{"formula": "tetragonal TaGa₂Al", "sg": "I-4m2", "xc": "DFT (r2SCAN)", "resistivity temperature coefficient α at 300 K [% per K]": 0.38, "resistivity ρ at T = 77 K [μΩ-cm]": 3.4, "ρ_wire (8 nm, 300 K, best of three axes) [μΩ-cm]": 90, "300 K current-weighted mean free path of conduction electrons [nm]": 27, "Drude momentum relaxation time at 300 K [fs]": 39, "κe (Wiedemann–Franz, 300 K) [W/m·K]": 27}
{"formula": "cubic PtCu₃", "sg": "Pm-3m", "xc": "DFT (r2SCAN)", "resistivity temperature coefficient α at 300 K [% per K]": 0.36, "resistivity ρ at T = 77 K [μΩ-cm]": 0.51, "ρ_wire (8 nm, 300 K, best of three axes) [μΩ-cm]": 13, "300 K current-weighted mean free path of conduction electrons [nm]": 31, "Drude momentum relaxation time at 300 K [fs]": 33, "κe (Wiedemann–Franz, 300 K) [W/m·K]": 230}
{"formula": "cubic Ni₂Zn₃Si", "sg": "Fd-3m", "xc": "DFT (r2SCAN)", "resistivity temperature coefficient α at 300 K [% per K]": 0.37, "resistivity ρ at T = 77 K [μΩ-cm]": 1.9, "ρ_wire (8 nm, 300 K, best of three axes) [μΩ-cm]": 28, "300 K current-weighted mean free path of conduction electrons [nm]": 9.8, "Drude momentum relaxation time at 300 K [fs]": 15, "κe (Wiedemann–Franz, 300 K) [W/m·K]": 54}
{"formula": "cubic Mg₄Rh₇P₆", "sg": "Im-3m", "xc": "DFT (r2SCAN)", "resistivity temperature coefficient α at 300 K [% per K]": 0.39, "resistivity ρ at T = 77 K [μΩ-cm]": 7.2, "ρ_wire (8 nm, 300 K, best of three axes) [μΩ-cm]": 91, "300 K current-weighted mean free path of conduction electrons [nm]": 5.5, "Drude momentum relaxation time at 300 K [fs]": 13, "κe (Wiedemann–Franz, 300 K) [W/m·K]": 12}
{"formula": "trigonal HgSb₂", "sg": "P-3m1", "xc": "DFT (r2SCAN)", "resistivity temperature coefficient α at 300 K [% per K]": 0.34, "resistivity ρ at T = 77 K [μΩ-cm]": 8.0, "ρ_wire (8 nm, 300 K, best of three axes) [μΩ-cm]": 49, "300 K current-weighted mean free path of conduction electrons [nm]": 5.9, "Drude momentum relaxation time at 300 K [fs]": 5.4, "κe (Wiedemann–Franz, 300 K) [W/m·K]": 21}
{"formula": "cubic TmPd₂Sn", "sg": "Fm-3m", "xc": "DFT (r2SCAN)", "resistivity temperature coefficient α at 300 K [% per K]": 0.34, "resistivity ρ at T = 77 K [μΩ-cm]": 12, "ρ_wire (8 nm, 300 K, best of three axes) [μΩ-cm]": 71, "300 K current-weighted mean free path of conduction electrons [nm]": 3.5, "Drude momentum relaxation time at 300 K [fs]": 4.2, "κe (Wiedemann–Franz, 300 K) [W/m·K]": 14}
{"formula": "YNi4Si", "sg": "Cmmm", "xc": "DFT (r2SCAN)", "resistivity temperature coefficient α at 300 K [% per K]": 0.38, "resistivity ρ at T = 77 K [μΩ-cm]": 1.8, "ρ_wire (8 nm, 300 K, best of three axes) [μΩ-cm]": 23, "300 K current-weighted mean free path of conduction electrons [nm]": 8.5, "Drude momentum relaxation time at 300 K [fs]": 17, "κe (Wiedemann–Franz, 300 K) [W/m·K]": 49}
{"formula": "ZrSn2", "sg": "Fddd", "xc": "DFT (r2SCAN)", "resistivity temperature coefficient α at 300 K [% per K]": 0.35, "resistivity ρ at T = 77 K [μΩ-cm]": 2.7, "ρ_wire (8 nm, 300 K, best of three axes) [μΩ-cm]": 34, "300 K current-weighted mean free path of conduction electrons [nm]": 13, "Drude momentum relaxation time at 300 K [fs]": 14, "κe (Wiedemann–Franz, 300 K) [W/m·K]": 47}
{"formula": "Heusler Cu₂HfAl", "xc": "DFT (r2SCAN)", "resistivity temperature coefficient α at 300 K [% per K]": 0.35, "resistivity ρ at T = 77 K [μΩ-cm]": 2.4, "ρ_wire (8 nm, 300 K, best of three axes) [μΩ-cm]": 22, "300 K current-weighted mean free path of conduction electrons [nm]": 9.3, "Drude momentum relaxation time at 300 K [fs]": 11, "κe (Wiedemann–Franz, 300 K) [W/m·K]": 57}
{"formula": "cubic copper ditelluride (CuTe₂)", "sg": "Pa-3", "xc": "PBEsol+SOC", "resistivity temperature coefficient α at 300 K [% per K]": 0.34, "resistivity ρ at T = 77 K [μΩ-cm]": 13, "ρ_wire (8 nm, 300 K, best of three axes) [μΩ-cm]": 89, "300 K current-weighted mean free path of conduction electrons [nm]": 3.9, "Drude momentum relaxation time at 300 K [fs]": 7.8, "κe (Wiedemann–Franz, 300 K) [W/m·K]": 12}
{"formula": "orthorhombic Y₂Ir₂Cu", "sg": "Immm", "xc": "PBEsol+SOC", "resistivity temperature coefficient α at 300 K [% per K]": 0.35, "resistivity ρ at T = 77 K [μΩ-cm]": 9.0, "ρ_wire (8 nm, 300 K, best of three axes) [μΩ-cm]": 60, "300 K current-weighted mean free path of conduction electrons [nm]": 3.9, "Drude momentum relaxation time at 300 K [fs]": 8.6, "κe (Wiedemann–Franz, 300 K) [W/m·K]": 16}
{"formula": "D022-TiGa₃", "xc": "DFT (r2SCAN)", "resistivity temperature coefficient α at 300 K [% per K]": 0.37, "resistivity ρ at T = 77 K [μΩ-cm]": 1.6, "ρ_wire (8 nm, 300 K, best of three axes) [μΩ-cm]": 28, "300 K current-weighted mean free path of conduction electrons [nm]": 13, "Drude momentum relaxation time at 300 K [fs]": 18, "κe (Wiedemann–Franz, 300 K) [W/m·K]": 61}